Computed values

DFT-r2SCAN run on MgPt2Bi2 (I4/mmm, tetragonal) finished: incompressibility = 61 GPa
DFT-r2SCAN run on ScNiB (Pnma) finished: incompressibility = 137 GPa
DFT-r2SCAN run on NaYHg4O4 (C2/m, monoclinic) finished: incompressibility = 53 GPa
r2SCAN+rVV10 run on YOsIrSi (F-43m, cubic) finished: incompressibility = 209 GPa
r2SCAN+rVV10 run on K2AuAs (P-3m1, trigonal) finished: incompressibility = 24 GPa
DFT-r2SCAN run on NaTl-type LiIn finished: incompressibility = 40 GPa [lab value: bulk modulus = 39 GPa (NaTl type)]
DFT-r2SCAN run on C15 ZrW2 finished: incompressibility = 222 GPa
DFT-PBE run on AlB2-type gadolinium diboride finished: incompressibility = 147 GPa
DFT-r2SCAN run on LuAgSn (P6_3mc, hexagonal) finished: incompressibility = 81 GPa
DFT-r2SCAN run on TiAlSi (Cmcm) finished: incompressibility = 128 GPa
DFT-r2SCAN run on NiPd3S4 (P4_2/m, tetragonal) finished: incompressibility = 126 GPa
DFT-r2SCAN run on LaIrGa (Pnma) finished: incompressibility = 111 GPa
r2SCAN+U run on Cs2AgCrBr6 (Fm-3m) finished: incompressibility = 28 GPa
DFT-PBE run on L10 PtZn finished: incompressibility = 176 GPa
DFT-r2SCAN run on Pa2OsSe (R-3m, rhombohedral) finished: incompressibility = 105 GPa
DFT-PBE run on SmNi3Ge2 (P6/mmm, hexagonal) finished: incompressibility = 130 GPa
r2SCAN+rVV10 run on tellurium trioxide (R-3c, rhombohedral) finished: incompressibility = 118 GPa
DFT-r2SCAN run on GdTi2Ni3Sn3 (P3m1, trigonal) finished: incompressibility = 110 GPa
DFT-PBE run on BeP2N4 (P21/m) finished: incompressibility = 193 GPa
DFT-r2SCAN run on YNi2In (Pmma, orthorhombic) finished: incompressibility = 99 GPa
DFT-r2SCAN run on NiBe5B (P4/mmm) finished: incompressibility = 155 GPa
DFT-r2SCAN run on Hf3Nb2N4 (R-3m, rhombohedral) finished: incompressibility = 266 GPa
r2SCAN+rVV10 run on TlPrHgTe3 (Pnma, orthorhombic) finished: incompressibility = 27 GPa
r2SCAN+rVV10 run on CsAgC2 (P4_2/mmc, tetragonal) finished: incompressibility = 26 GPa
r2SCAN+rVV10 run on LaPtSb (P6_3mc, hexagonal) finished: incompressibility = 89 GPa
DFT-r2SCAN run on LuPt4Al (I4/mmm, tetragonal) finished: incompressibility = 201 GPa
DFT-r2SCAN run on RbSiON (Pca2_1, orthorhombic) finished: incompressibility = 77 GPa
DFT-r2SCAN run on rhombohedral RbGeBr3 (R3m) finished: incompressibility = 9 GPa
DFT-r2SCAN run on Dion–Jacobson layered perovskite RbSr2Ta3O10 finished: incompressibility = 103 GPa
DFT-PBE run on MgIn3 (Pm-3m, cubic) finished: incompressibility = 38 GPa
DFT-PBE run on Sc3AlN (Pm-3m, cubic) finished: incompressibility = 109 GPa
r2SCAN+rVV10 run on indium triphosphide (R-3m, rhombohedral) finished: incompressibility = 63 GPa